amorphous InGaZnO4 (cooled at 270 K/ps), In atom (with a share of the trapped electrons; neighbours O at 2.06, 2.15 and 2.63 Å; nearest metal In at 2.83 Å; 3.51 Å from the defect) at an O vacancy holding one H (charge -1; as H on metal; the missing O was bonded to 2 In, 1 Ga and 1 Zn; nearest metals Ga at 1.8 Å, Zn at 1.9 Å, In at 2.3 Å, In at 3.5 Å and In at 3.6 Å)
functional: r2SCAN ΔSCF
remark: not checked against measurements; a learned potential made the glass; metals trap two of the electrons, and in HSE06 such forms are almost never as stable as charge +1; includes a lasting rearrangement of the glass; without the cell's charged background, about 0.2 eV higher per unit of positive charge
In 3d BE shift vs. mean In BE of the defect-free film: 0.03 eV